* Hf₃TiO₈ in I-42m, #121: GW (G0W0 from PBE) calculated smallest direct gap 5.572 eV
* WTaFe2 in Fm-3m: GGA-PBEsol density of states within about 0.2 eV of the Fermi level 0.883 states/eV per atom, mean Fermi velocity 3.088 10⁵ m/s, spin polarisation near the Fermi level 58.35 %, shear modulus (Hill average) 60.20 GPa, Young's modulus (Hill average) 167.7 GPa, elastic constant C11 318.4 GPa
* K₂TaNbO₆ in Fm-3m, #225: HSE06@PBE calculated band gap 3.68 eV; vs measured: KTa0.5Nb0.5O3 (alloy): band gap = 3.6 eV
* barium aluminum tantalate in P4/mmm, #123, (001) in-plane biaxial strain of -2%: r2SCAN meta-GGA (remark: doubtful) hole mass (harmonic mean over directions) 1.361 m_e